Computed values

PBE0 gives PbGeF6 (R-3, no. 148) a calculated band gap of 7.5 eV.

DFT-r2SCAN gives NdHoZr2O7 (Imma, no. 74) a shear modulus of 96 GPa and a Young's modulus of 245 GPa.